Computed values

We ran r2SCAN+U on the barium holmium iron oxide BaHoFe4O7 (space group P1) and found that its electron mass (at 10° from [111]) is 4.9 m_e, its electron mass (at 10° from [01−1]) is 8.3 m_e and its electron mass (at 8° from [1−1−1]) is 13 m_e.
When the barium neodymium tungsten oxide Ba2NdWO6 (space group C2/m) is calculated with r2SCAN+U, the electron mass (at 2° from the normal to the bc plane) is 0.54 m_e, the electron mass (at 2° from c) is 1.1 m_e and the electron mass (along b) is 1.1 m_e.